indium gallium thallium antimonide (InGa₅TlSb₇) in R3m by PBEsol -> ΔEf -0.05 eV per atom
Cs₂TiIBr₄Cl in I4mm by MS1 -> ΔEf -1.68 eV per atom
TiNb2Al9 in Fmmm by r2SCAN+SOC -> ΔEf -0.47 eV per atom
niobium cobalt sulfide (NbCo₃S₄) in P4̄3m by PBEsol (remark: not the ground state; doubtful: the run may have ended in a false, metastable or unconverged electronic or spin state) -> ΔEf -0.45 eV per atom
titanium tantalum vanadium carbide (TiTa₂VC₂) in Pm by rev-vdW-DF2 (remark: doubtful: it includes the strain energy of another functional's geometry) -> ΔEf -0.61 eV per atom
zirconium titanium telluride (Zr₂TiTe₂) in Cmcm by r2SCAN+D3(BJ)-ATM -> ΔEf -0.75 eV per atom
AlGaNP in P1 by optB86b-vdW (remark: doubtful: it includes the strain energy of another functional's geometry) -> ΔEf -0.53 eV per atom
K2SeO4 in I4/mmm by MS2 (remark: doubtful: it includes the strain energy of another functional's geometry) -> ΔEf -1.12 eV per atom; vs measured: K2SeO4 (Pnma): formation enthalpy -1110 kJ/mol (298 K)
rubidium lithium zinc sulfide (RbLiZnS₂) in I4̄m2 by r²SCAN -> ΔEf -1.34 eV per atom
BaSr₃H₄P₄ in Imm2 by MS-PBEl -> ΔEf -0.74 eV per atom
MgGa3O in Pm-3m by r2SCAN+rVV10 -> ΔEf -0.14 eV per atom
Ga2TaSbO8 in Cmmm by RPA@r2SCAN -> ΔEf -2.20 eV per atom
HfTi₃Si₂C₆ in P3m1 by SOGGA11 -> ΔEf -0.27 eV per atom
intermetallic TaV₃Pt₄ in I4/mmm by AM05 (remark: doubtful: it includes the strain energy of another functional's geometry) -> ΔEf -0.59 eV per atom
NbW2S4Te2 in Cm by BEEF-vdW -> ΔEf -0.65 eV per atom
Hg4ZnS3Se2 in R3m by PET-OMAD-S (machine-learned potential) -> ΔEf -0.29 eV per atom
RbSnAlF6 in P1 by PBEsol -> ΔEf -2.98 eV per atom
lanthanum tungsten oxide (LaWO₄) in Cmmm by HSE06 -> ΔEf -2.48 eV per atom
BeCu₂GeTe₄ in I4̄ by HSE06 -> ΔEf -0.28 eV per atom
Ca4Pd4ZnHg in C2/m by r²SCAN -> ΔEf -0.71 eV per atom
TaPtGa in F-43m by PBEsol -> ΔEf -0.58 eV per atom
MgZn₃Se₂STe in Pm by PBEsol -> ΔEf -0.75 eV per atom
Mg2LaYSc2Pt4 in C222 by PBEsol -> ΔEf -0.92 eV per atom
Ba2Ca2As2O in I4/mmm by SOGGA -> ΔEf -1.72 eV per atom